First-principles data

r2SCAN ΔSCF on r2SCAN+rVV10 geometries gives a V atom (in C6H14O3V; bonded to 3 O, and to 2 O of the surface) of the adsorbed product of the step O-H* + VO(OiPr)3 → O-VO(OiPr)2* + iPrOH on hydroxylated monoclinic HfO2(-111), with 2.3 terminal OH and 2.3 bridging OH per nm² (coverage 0.76 per nm²) (remark: not checked against measurements; the product may have lower forms; less sure, as electrons probably drifted into a level that the hole pulls down; less sure for a transition metal in a compound) a core-level V 2p3/2 binding-energy shift (relative to V bonded to 4 O in gaseous VO(OiPr)3) of -0.32 eV and a final-state (screening) part of the V 2p3/2 shift (relative to V bonded to 4 O in gaseous VO(OiPr)3) of -1.19 eV.
r2SCAN on HSE06 geometries predicts that the Al-Y pair (Al_La–Y_La) in A-La2O3 (charge -1, spin 1/2, about Cs symmetry, nucleus: La with 7 O at 2.34 to 2.74 Å, 3.98 Å from the atom with the most spin, mean of 2 alike) (remark: the isotropic part lacks core polarization) has an isotropic part of the ¹³⁹La hyperfine tensor of 20.2 MHz and a b(¹³⁹La) (A∥ = a_iso + 2b) of -0.42 MHz.